Calculated properties

Formula; Case; Method; Remark; log10 of the pseudo-first-order rate constant (s⁻¹) for reaction of a free site with the gas at 1 Torr and 300 °C; log10 of the pseudo-first-order rate constant (s⁻¹) for reaction of a free site with the gas at 1 Torr and 400 °C; Decadic logarithm of the unimolecular rate constant (s⁻¹) for reaction of the adsorbed complex at 100 °C; Decadic logarithm of the unimolecular rate constant (s⁻¹) for reaction of the adsorbed complex at 200 °C; Decadic logarithm of the unimolecular rate constant (s⁻¹) for reaction of the adsorbed complex at 300 °C; Decadic logarithm of the unimolecular rate constant (s⁻¹) for reaction of the adsorbed complex at 400 °C
α-cristobalite SiO2(101) with a single-silanol density of 4.9 nm⁻²; "reaction O-BH2* + NH3 → O-BH(NH2)* + H2 (co-reactant's ligand exchange; following O-H* + BH3 → O-BH2* + H2; the grafted B is bonded to one O of the surface), in-plane supercell area of 1.63 nm²"; transition-state theory on r2SCAN+rVV10; this method missed its lab check on barriers; 2.8; 2.5; 0.0; 2.6; 4.3; 5.4